First-principles data

| Crystal | Symmetry | Theory | Remark | Formation energy [eV per atom] | lab value |
|---|---|---|---|---|---|
| orthorhombic Mg$_{2}$SrO$_{3}$ | No. 71 | MACE-MPA-0+D3(BJ) (machine-learned potential) | - | -2.9 | - |
| rhombohedral BiSn$_{2}$SbS$_{5}$ | No. 160 | HSE06 | doubtful: it includes the strain energy of another functional's geometry | -0.3 | - |
| Ti2V3CN4 | P-6m2 | r2SCAN | - | -1.1 | - |
| trigonal TaHfSi$_{2}$C$_{4}$ | No. 156 | vdW-DF-cx | - | 0.0 | - |
| monoclinic Ti$_{4}$S$_{3}$O$_{3}$ | No. 5 | PBEsol | - | -2.1 | - |
| tetragonal InZnTiZr | No. 99 | LDA | - | -0.3 | - |
| tetragonal RbCsGeBr$_{4}$ | No. 107 | MACE-MPA-0+D3(BJ) (machine-learned potential) | - | -1.6 | - |
| rhombohedral Ga$_{5}$PBi$_{2}$Sb$_{2}$ | No. 160 | LDA | - | -0.1 | - |
| tetragonal PdLaGeO | No. 129 | r2SCAN | - | -1.6 | - |
| MoF3 | R-3c | LDA | not the ground state; doubtful: it relaxed to a cell whose proportions differ from the given one's by over 8% | -2.3 | - |
| HfPt2Si2 | I4/mmm | optB88-vdW | - | -0.6 | - |
| tetragonal LaTeF | No. 129 | PBEsol+D3 | doubtful: it includes the strain energy of another functional's geometry | -2.8 | - |
| rhombohedral MoW$_{4}$Ta$_{2}$ | No. 166 | PBEsol | - | -0.1 | - |
| monoclinic Nb$_{2}$InScO$_{8}$ | No. 3 | LDA | - | -3.1 | - |
| orthorhombic NiNbHf | No. 46 | HSE06 | doubtful: it includes the strain energy of another functional's geometry | -0.2 | - |
| tetragonal CuSrSi | No. 129 | PBEsol | - | -0.4 | - |
| hexagonal Al$_{3}$PdY$_{3}$Si$_{2}$ | No. 189 | optB88-vdW | - | -0.8 | - |
| Mg6NPAs2 | Fm-3m | AM05 | doubtful: it includes the strain energy of another functional's geometry | -0.5 | - |
| Zr2V2C3Si | Imm2 | PBEsol | - | -0.3 | - |
| orthorhombic Mg$_{2}$Sc | No. 63 | r2SCAN+D3(BJ) | - | 0.0 | - |
| orthorhombic InTl$_{3}$Fr$_{2}$Cl$_{6}$ | No. 38 | optB88-vdW | doubtful: it includes the strain energy of another functional's geometry | -1.4 | - |
| tetragonal Ag$_{4}$Cu$_{4}$Ge | No. 139 | BLYP | doubtful: it includes the strain energy of another functional's geometry | 0.2 | - |
| Ag2CdSnSe4 | I-42m | PBEsol | - | -0.3 | Ag2CdSnSe4 (orthorhombic, Cmc21): formation enthalpy = -300.8 kJ/mol (298 K, EMF) |
| monoclinic Cs$_{2}$LiNaS$_{2}$ | No. 12 | MS-PBEl | - | -1.0 | - |